Calculated properties

- Ba3CaNb2O9 in P-3m1: DFT (r2SCAN) cell volume per atom 15 Å³ per atom
- Li2HfP2 in P-3m1: DFT (r2SCAN) cell volume per atom 17 Å³ per atom
- ReAl2 in I4/mmm: DFT (r2SCAN) cell volume per atom 14 Å³ per atom
- C1 N2 Sn1 in #166: DFT (r2SCAN) cell volume per atom 16 Å³ per atom
- O1 Sb2 Sr4 in #107: r2SCAN+rVV10 cell volume per atom 30 Å³ per atom
- Rb2MnCrBr6 in I4/m: r2SCAN+U+rVV10 cell volume per atom 30 Å³ per atom
- Br1 Sb3 Zn2 in #15: hybrid DFT (HSE06) cell volume per atom 29 Å³ per atom
- Ge1 S1 Sc2 in #141: DFT (r2SCAN) cell volume per atom 19 Å³ per atom